Calculated properties

Compound & Case & Method & Remark & Intrinsic barrier from the adsorbed state [eV] & Relative energy of the transition state, with the separated reactants as zero [eV] & Reverse activation energy [eV] & Overall energy barrier (largest energy rise from any state to any later state) [eV] \\
\hline
Si(100)-(2×1), with one H on each dimer atom & etch step (*Si)2(*SiH)SiH + NH3(g) → (*Si)(*SiH)SiH(NH2) + *SiH (NH3 breaking the Si-Si back bond), 1.18 nm² cell & rev-vdW-DF2//r2SCAN+rVV10 & r2SCAN+rVV10 missed its lab check on barriers; a higher saddle may lie on the way & 1.41 & 1.18 & 0.87 & 1.41 \\